Computed values

Compound, Symmetry, Case, Theory, Remark, Result
otherwise clean Si(001)-2×1 with an in-plane strain of −1.5%, -, "reaction GeH3* → GeH2* + H* (decomposition of an adsorbed fragment; the group's H moves to a surface Si atom that is three or more bonds from its site, and its Ge atom bonds to a surface Si atom that is bonded to its site) at the two atoms of one dimer (Si-GeH3 and Si-H), 2.29 nm² cell", r2SCAN+rVV10, not checked against measurements; a bare dimer is flat rather than buckled in some state; other bonds change too; the path was followed in a higher electronic state, reaction energy -0.06 eV
aqueous HF + HCl etch step that breaks the Si-O bond of the SiO2 model cluster SiF3-OSiH3, -, "3 further explicit waters, etchant at 1 mol/L, its parts already together, associative path", r2SCAN-D4/SMD//B3LYP-D4, "this method missed its lab check; in ωB97M-V/SMD it lies below a neighboring minimum, so is no barrier from that side", "G_rel of the 2nd TS (H transfer, 25 °C, reference: reactants at infinite separation) 26.1 kJ/mol; relative Gibbs energy of the third transition state (Si-O bond formation, 25 °C, separated reactants = 0) 34.5 kJ/mol"
ZrCuGe, "Pnma, orthorhombic", "r2SCAN structure, axes b < a < c", r2SCAN, -, ballistic conductance per unit area across the (111) plane 0.359 ×10¹⁵ S/m²
change from six-coordinate octahedral [HfCl(OH)4(H2O)]⁻ to five-coordinate trigonal bipyramidal [HfCl(OH)4]⁻ in water (both spin singlets), -, balanced by liquid water, LC-ωPBE-D3(BJ)/SMD//B3LYP-D4 with no outer waters, not checked against measurements, change in standard Gibbs free energy at 25 °C 5.7 kJ/mol
the aqueous cleavage of the Si-N bond of SiF3-NHSiH3 (a cluster model of silicon nitride) by F⁻, -, "no further explicit waters, etchant at 1 mol/L, associative path", LC-ωPBE-D3(BJ)/SMD//B3LYP-D4, "this method missed its lab check; no saddle was found, so a constrained structure stands in for it; with so few waters the separated reactants lie too high, so the etchant seems too reactive", Gibbs free energy of TS2 (Si–N bond cleavage) relative to the separated reactants at 25 °C 126.5 kJ/mol
a vacancy of S beside a vacancy of S across the layer in free-standing monolayer GeS (puckered), -, -, r2SCAN+rVV10, such values missed their lab check, E(1+/0) - E_VBM 0.17 eV; E_CBM - E(1+/0) 1.81 eV; CTL (+1/0) w.r.t. vacuum -5.17 eV; E(0/1−) - E_VBM 1.54 eV; E_CBM - E(0/1−) 0.44 eV; CTL (0/-1) w.r.t. vacuum -3.79 eV
decomposition of adsorbed Ru(CH2CHCHCH2)(CO)3 to adsorbed Ru(CO)3 and adsorbed CH2CHCHCH2 on the Ru(0001) surface, -, -, optB88-vdW//rev-vdW-DF2, this method puts whole depositions too far uphill, "surface reaction energy ΔE, each adsorbate in its own cell -0.05 eV"
Cl solute atom at a CSL interface of Cu(111) and Ti(0001), -, "one solute atom per 0.66 nm², matched at 4:3 surface cells, rotated by 30°, Ti strained by -0.6% and -0.6%", r2SCAN, "this method missed its lab check; an idealized interface, with no sites tried inside the Ti; a lower, rearranged form isn't counted; the conductor would break within itself first", "change in ideal work of separation per segregant atom, Rice-Wang thermodynamic model, segregant on the Cu fracture surface (negative if embrittling) -2.47 eV; change in work of separation per unit area (solute on the Cu fracture surface) -0.60 J m⁻²"
aluminum nitride (AlN), -, "Be-for-Al substitution (BeAl), charge -1, no free-carrier scattering, 1e20 defects/cm³", r2SCAN + T-matrix and Boltzmann transport, this method missed its lab check on dopants that give free carriers; the defect's scattering is probably a little low, in-plane (⊥ c) lattice thermal conductivity at 300 K 270 W/(m K); κ_L ∥ c at 300 K 246 W/(m K)
tetragonal (P42/nmc) HfO2 with Gd on 3.12% of the cation sites and Ta on 3.12% of the cation sites, -, "stress-free, one quasi-random Hf30GdTaO64 cell", r2SCAN+rVV10, "the atoms moved further after the cell was relaxed, which leaves some stress", crystallographic density 10.500 g cm⁻³
RP-structured Sr4Ti3O10, -, "(001) film at -2% biaxial strain, space group Cmce, the ideal Ruddlesden-Popper cell's axes a ≤ b", LDA, the same calculation in r2SCAN+rVV10 missed its lab check; r2SCAN+rVV10 missed a lab check of how strain shifts anatase's soft mode, frequency of the soft mode polarized along a 158 cm-1; soft-mode frequency ω_s in the b direction 158 cm-1; ω_soft (E ∥ c) 207 cm-1; soft-mode dielectric strength normalised to the sum over all polar phonons (E ∥ a) 0.22; fraction of the b-axis ionic permittivity due to the soft mode 0.22; soft-mode share of the c-axis lattice permittivity 0.30
monoclinic hafnia, -, "complex of a C-for-O substitution and a vacant O site (CO–VO), charge +1, spin 1/2, on the O site with 4 Hf at a mean 2.20 Å and the O site with 3 Hf at a mean 2.08 Å, about C1 symmetry, nucleus: O with 3 Hf at 2.05 to 2.12 Å, 4.4 Å from the atom with the most spin", r2SCAN on HSE06 geometries, this charge is never the stable one, ¹⁷O C_Q -0.96 MHz; atomic spin population (Voronoi partitioning) 0.019 electrons
amorphous SiO2 with 4.1 OH/nm², -, "band of the rock of CH3 bonded to Si (the 2nd highest in wavenumber of 3 such; one mode per cell) at the reacting site after the step O-H* + SiMe3Cl → O-SiMe2Cl* + CH4, 1.5 nm² cell", rev-vdW-DF2, "not checked against measurements; one small patch, and a learned potential made the glass; the product may have lower forms", "integrated IR absorption intensity per cell, polarised along the surface normal 0.1 km/mol"
Si dangling bond backed by two Si and one Ge near the interface of the HfO2/SiO2 stack on Si0.5Ge0.5(001) strained to Si, -, "0.6 Å into the Si0.5Ge0.5 from interface 1, the upper (001) face of Si0.5Ge0.5 against SiO2", HISS, one site in one model; shallow levels aren't counted, stable charge state at the VBM of Si0.5Ge0.5 0.00 e; q (E_F at Si0.5Ge0.5 CBM) -1 e
hydrogenated amorphous silicon carbonitride (SiCN:H) with 39% H (modelled as Si36N22C28H54), -, "reaction Si-CH3 + H2O → Si-OH + CH4 of one molecule with one Si-CH3 bond, at one 1.86 Å bond picked for a low transition state, with the attacked Si bonded to 3 N and 1 C, and the leaving C to 3 H and 1 Si at angles of 109°, 112° and 113° to the bond", PBE0-D3(BJ) on r2SCAN+rVV10 geometries, "barely checked against measurements; the glass is a bond-switching model; probably about 0.2 eV too low, to judge by coupled cluster on molecules", TS energy (relative to the isolated molecule and bare glass) 1.59 eV; E_act with respect to the molecule's most favorable state next to the bond 1.94 eV
CF4 adsorbed on the clean TiN(100) surface, -, "coverage 0.86 per nm², intact", r2SCAN+rVV10, the program warned about an electronic state, surface deformation energy 0.00 eV; deformation energy of the adsorbate 0.00 eV; interaction energy of the deformed adsorbate and surface -0.33 eV; nonlocal dispersion component of E_ads -0.21 eV; ΔZPE of adsorption 0.01 eV; highest-frequency harmonic mode of the adsorbate 1249 cm-1
gaseous NFBr, -, name: bromofluoronitrogen, binary-encounter-Bethe (BEB) theory on Hartree-Fock orbitals with an ωB97M-V threshold, not checked against measurements, total electron impact ionisation cross-section at 100 eV 5.93 Å²; total electron impact ionisation cross-section at 200 eV 4.92 Å²; total electron impact ionisation cross-section at 500 eV 3.00 Å²; total electron impact ionisation cross-section at 1000 eV 1.85 Å²
HfSiO4, I41/amd, "vacancy of Hf, charge +2, spin 1, about C2 symmetry, nucleus: Si with 4 O at 1.60 to 1.70 Å, 1.7 Å from the atom with the most spin, mean of 2 alike", HSE06, the state is in doubt; the isotropic part lacks core polarization, ²⁹Si Fermi contact term 15.8 MHz; axial component b of the ²⁹Si hyperfine tensor (A∥ = a + 2b) -0.57 MHz
isolated neutral Xe–Lu atom pair, -, "lowest electronic state found, classical scattering by the repulsive part of the potential, by centre-of-mass energy", scalar-relativistic MP2, "not checked against measurements; less sure, as one determinant describes the pair poorly", MTCS at 100 eV 5.98 Å²; MTCS at 300 eV 3.73 Å²
one carbon atom replacing a host atom 3.4 Å beneath the (100) face of ferromagnetic nickel, -, C relaxes off the site, RPBE on rescaled rev-vdW-DF2 geometries, the same calculation in rev-vdW-DF2 missed its lab check on pure metals, "formation energy of substitutional C from gaseous CH4, yielding 2 H2(g) and ferromagnetic bulk Ni 3.35 eV; segregation energy ΔE_seg referenced to a like site 5.2 Å beneath the surface (negative values favour this site) 0.02 eV"
Mo, Im-3m, "Al-F pair (Al on Mo's site and F off-centre on a vacant Mo site), 108-site supercell, 1.91 Å apart, on lattice sites 3.15 Å apart, sharing 4 host neighbours, F beside 4 Mo", PBEsol on rescaled r2SCAN geometries, the same calculation in r2SCAN missed its lab check on indium's pairs in Cu and Ag; may include binding to the vacancy beside F, binding energy E_b (positive values indicate an attractive interaction) 0.057 eV
a free-standing (001) film of 6 cation layers cut from β (C2/m) Ga2O3, -, "indexed on a 12.2 × 3.0 × 5.8 Å cell, 2×1 cell, with 1 × (O replaced by 2 Cl) on each face per 37 Å² cell", r2SCAN+rVV10, not checked against measurements, "mean interplanar spacing of cation planes 1 and 2 over both film surfaces, indexed from each surface inwards 2.715 angstrom; mean interplanar spacing of cation planes 2 and 3 over both film surfaces, indexed from each surface inwards 2.930 angstrom; mean interplanar spacing of cation planes 3 and 4 over both film surfaces, indexed from each surface inwards 2.712 angstrom"
"gaseous ZnC14H24N2S4, the monomer of Zn2(C7H12NS2)4 (C7H12NS2 has SMILES CC1CCN(C(=S)[S-])CC1)", -, "from the crystal with space group P-1, 1 formula unit per primitive cell", rev-vdW-DF2, -, dipole moment 0.89 D
gaseous MoCp2Cl, -, name: chlorobis(cyclopentadienyl)molybdenum, binary-encounter-Bethe (BEB) theory on Hartree-Fock orbitals with an ωB97M-V threshold, not checked against measurements; its ionization threshold is unsure; Hartree-Fock's electronic state may differ from DFT's, total electron impact ionisation cross-section at 8 eV 0.249 Å²; total electron impact ionisation cross-section at 10 eV 1.01 Å²; total electron impact ionisation cross-section at 12 eV 2.77 Å²; total electron impact ionisation cross-section at 15 eV 6.03 Å²; total electron impact ionisation cross-section at 20 eV 12.2 Å²; total electron impact ionisation cross-section at 30 eV 21.1 Å²
bare Ir(111), -, "B atom (in BCl2; bonded to 2 Cl, and to 2 Ir of the surface) of the adsorbed product of the step BCl3 → BCl2* + Cl*, coverage 0.98 per nm²", RPBE ΔSCF on r2SCAN+rVV10 geometries, not checked against measurements; the product may have lower forms, XPS chemical shift of B 1s vs. B bonded to 3 Cl in BCl3(g) (adsorbate-free surface work function added) -4.40 eV
bare W(110) surface relative to amorphous SiO2 with 4.1 OH nm⁻², -, "initial uptake of HfI4 after the inhibitor acetic acid (100 Pa; a full layer wherever it stays), precursor at 10 Pa", transition-state theory on optB88-vdW//r2SCAN+rVV10 (no better than guessing on published processes), "r2SCAN+rVV10 missed its lab check on sticking probabilities; first steps on ideal surfaces, not a film's selectivity; one patch of a glass that a learned potential made; the reference surface relaxed to a lower form; the slab has a lower form; this approach missed its lab check on selectivity; uptake on SiO2 may be too high; uptake on W(110) may be too low", orders of magnitude by which uptake on W(110) is faster than on SiO2 at 150 °C -52.8
LuNi2Ge2, "I4/mmm, tetragonal", "(001) top surface, current in that plane and perpendicular to [100], single crystal with fully diffuse surfaces", r2SCAN + a Boltzmann size-effect model, not checked against measurements; its bulk resistivity comes from a calculation that missed its lab check, "ρ(295 K) of a square wire, w = h = 5 nm 59.0 micro-ohm cm; ρ(295 K) of a square wire, w = h = 10 nm 44.6 micro-ohm cm; ρ(295 K) of a square wire, w = h = 20 nm 37.3 micro-ohm cm"
saddle point for the gas-phase SiH2Cl2 + (CH3)2NNH2 → SiH2ClNHN(CH3)2 + HCl protonolysis reaction, -, singlet path, ωB97X-D3(BJ), -, distance between the H and Cl atoms of the bond being made 1.69 angstrom; Mayer bond order (MBO) of the H–Cl bond being formed 0.47
polar orthorhombic (Pca21) Hf0.5Zr0.5O2 with Y on 6.25% of the cation sites and compensating vacancies on 1.56% of the O sites, -, "(001) film at 0% biaxial strain, one quasi-random Hf15Zr15Y2O63 cell, single domain, axis 1 the long one and 3 along the polarization as counted from fluorite", r2SCAN, not checked against measurements, elastic stiffness C11 354 GPa; elastic stiffness C22 385 GPa; elastic stiffness C33 383 GPa; elastic stiffness C23 127 GPa; elastic stiffness C13 108 GPa; elastic stiffness C12 140 GPa
"Mg and Si co-doped wurtzite Al0.67Sc0.33N (8.33% and 8.33% of cation sites, respectively)", -, "stress-free, one quasi-random Al24Sc16Si4Mg4N48 cell", PBEsol, -, c-axis longitudinal acoustic velocity with piezoelectric stiffening 8.23 km s⁻¹
O vacancy near the interface of amorphous HfO2 on single-layer WS2, -, "1.1 Å into the amorphous HfO2 from interface 1, total charge +2, reaction: H in the O vacancy + H on a nearby anion → the vacancy + H2", r2SCAN+rVV10, one path at one site in one model; may include a change elsewhere in the stack; the reactants have a lower arrangement; not checked against measurements, forward barrier height 1.06 eV; ΔE = E_final − E_initial -0.07 eV
"NH2/NH-terminated amorphous Si3N4 (4.3 NH2/nm², 4.3 NH/nm²)", -, "reaction [C2H2O2]H* + RuO4 → [C2H2O2]ORuO2(OH)* at a full inhibitor layer of acetic acid (bound by AcOH + NH2* → C2H3O2* + NH3; 4.3 per nm²), 1.16 nm² cell", HSE06-D3(BJ)//r2SCAN+rVV10, "not checked against measurements; from a constrained structure, not a true saddle; its edge-sharing tetrahedra may be unusually reactive; one patch of a glass that a learned potential made; the slab has a lower form", TS energy relative to separated reactants 0.18 eV; activation barrier relative to the adsorbed state 0.84 eV